1. RbK2OsO4 in I-4m2, (100) surface, 12.7 Å film: HSE06 largest spin moment on one atom 0.419 μB
2. HfCrFeAl in F-43m, #216: r²SCAN+rVV10 largest spin moment on one atom 3.304 μB
3. Sc4InAl2N7 in Cm, #8, V_Sc^{×} defect (site 4 of 4), 42 atoms/cell: OFR2 largest spin moment on one atom 0.344 μB
4. Na5Co2S4Br in I4mm: PBEsol largest spin moment on one atom 1.733 μB
5. RbCrSe2 in P-3m1, #164: PBEsol largest spin moment on one atom 2.882 μB
6. SrV2O5 in P21/m, #11: r²SCAN largest spin moment on one atom 0.766 μB
7. NbVO5 in Pmn21, #31, Mo_Nb defect, 25% Mo substitution: r²SCAN (remark: doubtful: differences from other cells or methods may come from unequal k-meshes, smearings or other settings) largest spin moment on one atom 0.607 μB
8. TiMn2O6 in P-31m, #162: HSE06 (remark: not the ground state) largest spin moment on one atom 2.891 μB
9. CaMnF6 in Fm-3m, (001) surface, 12.1 Å film: HSE06 largest spin moment on one atom 2.861 μB
10. LaCrF6 in Fm-3m: PBEsol+U largest spin moment on one atom 2.819 μB
11. ordered SrS0.8Se0.2 in C2/m, #12, As_S defect (site 2 of 2), substituted fraction x = 1/12: HSE06 (remark: doubtful: two programs disagree under PBEsol) largest spin moment on one atom 0.622 μB
12. (100) NiGaO3 surface in R-3, #148, 8.2 Å thick film: HSE06 largest spin moment on one atom 0.987 μB